First-principles data

| Compound | Symmetry | System | Theory | Remark | Strain normal to the (0001) plane [%] |
|---|---|---|---|---|---|
| hexagonal Mn2IrCoGe2 | P-6m2, no. 187 | (0001) in-plane biaxial strain of -1% | PBEsol | - | 0.643 |
| trigonal Ti2Nb3VN6 | P3m1, no. 156 | (0001) in-plane biaxial strain of +2% | PBEsol | - | -2.063 |
| CuPt-ordered In0.5Ga0.5Sb | R3m, no. 160 | (0001) in-plane biaxial strain of -2.4% | PBE | - | 1.245 |
| trigonal HfPtSe4 | P-3m1, no. 164 | (0001) in-plane biaxial strain of -1.5% | rev-vdW-DF2 | - | 1.426 |
| trigonal ordered Mg0.5Zn0.5O | P3m1, no. 156 | (0001) in-plane biaxial strain of +1% | PBEsol | - | -1.208 |
| Hf3ZrS4Se4 | P3m1 | +0.8% biaxial strain in the (0001) plane | PBE+D3(BJ) | - | -0.328 |
| trigonal MoCrS2Se2 | P3m1, no. 156 | (0001) in-plane biaxial strain of -1.2% | rev-vdW-DF2 | - | 1.027 |
| rhombohedral HgCd2Zn2S5 | R3m, no. 160 | (0001) in-plane biaxial strain of +1% | PBE | - | -0.729 |
| trigonal CdHgZn2Se4 | P3m1, no. 156 | (0001) in-plane biaxial strain of +1% | PBEsol | - | -0.731 |
| rhombohedral ordered InP0.5As0.5 | R3m, no. 160 | (0001) in-plane biaxial strain of -3% | PBEsol | - | 1.920 |
| rhombohedral ordered Sn0.2Si0.8C | R3m, no. 160 | (0001) in-plane biaxial strain of +4.5% | PBE | - | -0.957 |
| wurtzite CdS | - | (0001) in-plane biaxial strain of +0.75% | PBE | - | -0.681 |
| delafossite CuInO2 | - | (0001) in-plane biaxial strain of +1% | PBE | doubtful | -0.595 |
| trigonal VMoN2 | P-3m1, no. 164 | (0001) in-plane biaxial strain of -1.2% | PBEsol | - | 0.562 |
| hexagonal ZrCo6Ge3Si3 | P-6m2, no. 187 | (0001) in-plane biaxial strain of +0.8% | r2SCAN | - | -0.432 |
| PdCo3 | R-3m | -0.75% biaxial strain in the (0001) plane | PBE | - | 0.519 |
| trigonal Cd6S3Se2Te | P3m1, no. 156 | (0001) in-plane biaxial strain of -1.5% | PBE | - | 1.265 |
| rhombohedral Cd2TiSnO6 | R3, no. 146 | (0001) in-plane biaxial strain of +1% | PBEsol | - | -1.049 |
| ScIn2AlO6 | R3 | +2.4% biaxial strain in the (0001) plane | PBEsol | - | -2.078 |
| rhombohedral PtNi3Si4 | R3, no. 146 | (0001) in-plane biaxial strain of -4.5% | PBE | - | 6.712 |
| β-Ge3N4 | - | (0001) in-plane biaxial strain of +2.4% | PBEsol | - | -1.033 |
| rhombohedral Ta4Nb3C7 | R3m, no. 160 | (0001) in-plane biaxial strain of -2% | PBEsol | - | 1.476 |
| rhombohedral Li2BiNbO6 | R-3, no. 148 | (0001) in-plane biaxial strain of +0.5% | PBE | - | -0.444 |
| trigonal Ga2AlSb3 | P3m1, no. 156 | (0001) in-plane biaxial strain of +0.8% | PBE | - | -0.212 |